crystal & space group & case & method & surface energy [J/m²] \\
\hline
tetragonal triiron boride & I-4, #82 & (100) face & DFT-r2SCAN & 2.63 \\